Calculated properties

Calculations on a (10-11) slab of trigonal tellurium (P3121) (t_film = 9.5 Å) with PBE yield a specific surface energy of 0.17 J/m².
With LDA, we obtain for a (110) slab of tetragonal Ru2WTi (P4/mmm) (t_film = 10.4 Å) (remark: doubtful: it includes the strain energy of another functional's geometry) a specific surface energy of 2.88 J/m².